{"compound": "AlGaIn2S6", "space_group": "R3, #146", "method": "DFT-r2SCAN", "remark": "doubtful: it includes the strain energy of another functional's geometry", "ΔH_mix relative to InGaS3 (R3c) and InAlS3 (R3c) [meV per atom]": 1.843}